SeTeTlY (11-20) [P-6m2, No. 187], d_slab = 10.5 Å by WC -> calculated smallest direct gap 1.380 eV
Pd3Cu2 [P4/mmm], (101) surface, 10.8 Å film by HSE06 (remark: doubtful) -> DOS within ~0.2 eV of E_F 0.418 states/eV per atom
Ni2RhAl4 intermetallic [I4/mmm, No. 139] by PBEsol -> DOS within ~0.4 eV of E_F 0.807 states/eV per atom
GeSe3Sn [P-31m, No. 162], aluminum substitutional on tin, site fraction 1/6 by rev-vdW-DF2 -> DOS within ~0.4 eV of E_F 0.309 states/eV per atom
AsS3Sb [Pnma, No. 62], chlorine substitutional on sulfur (2-fold site), site fraction 1/24 by HSE06+D3(BJ) (remark: doubtful) -> substitutional energy 0.3 eV
As2CdIn2P2Sn [Fmm2, No. 42] by PBEsol+D3(BJ) -> atomic volume 26 Å³/atom
Ca2MnO6Sb [P21/m, No. 11], platinum substitutional on manganese, site fraction 1/4 by HSE06 (remark: not the ground state) -> calculated energy of the lowest unoccupied state relative to the highest occupied state 0.000 eV, net spin magnetization integrated over the cell 13 μB, maximum site-projected spin moment 3.847 μB
BaCaPb intermetallic [P4/nmm, No. 129] by TASK -> electron effective mass 0.29 m0
indium gallium aluminum nitride InGa5Al2N8 [P3m1, No. 156], neutral copper interstitial, supercell of 48 atoms by LDA (remark: doubtful) -> calculated maximum gap around the Fermi energy 0.746 eV
ordered Ta1.25Nb0.75O3 [P1, No. 1] by HSE06 -> mixing energy relative to Nb2O3 and Ta2O3 in the R-3 structure -25.43 meV atom⁻¹
ZrTi5C6 [P-3m1], neutral C vacancy (site 2 of 3), 48-atom cell, from the pure elements by LDA (remark: doubtful: it includes the strain energy of another functional's geometry) -> E_f 1.0 eV
RuSn4 intermetallic [Ccce, No. 68] by PBEsol -> DOS within ~0.2 eV of E_F 0.591 states/eV per atom